First-principles data

DD-PBE0 on HSE06 geometries run on Si-I, complex of Au on a lattice site and B on a lattice site, charge +1, spin 1/2, about C3v symmetry, nucleus: Si with 4 Si at 2.35 to 2.39 Å, 3.61 Å from the atom with the most spin, mean of 3 alike (remark: sensitive to the k-mesh) finished: net spin on the atom (in its Voronoi cell) = 0.043 electrons